We ran PET-OMat-S (machine-learned potential) on Ti4Fe3Ir (P4/mmm) and found that its VRH shear modulus G is 73.30 GPa, its Hill-averaged Young's modulus is 194.2 GPa, its elastic constant C11 is 278.1 GPa, its elastic constant C12 is 122.2 GPa, its elastic constant C13 is 147.6 GPa and its elastic constant C33 is 275.2 GPa.
When Hf2Zr2RuRh3 (Cm) (2/2 superlattice) is calculated with PET-OMat-S (machine-learned potential), the VRH shear modulus G is 58.03 GPa, the Hill-averaged Young's modulus is 156.5 GPa, the ν_VRH is 0.348, the polycrystalline longitudinal sound velocity is 4.760 km/s, the S-wave velocity of the polycrystalline material is 2.297 km/s and the ΘD (elastic) is 293.8 K.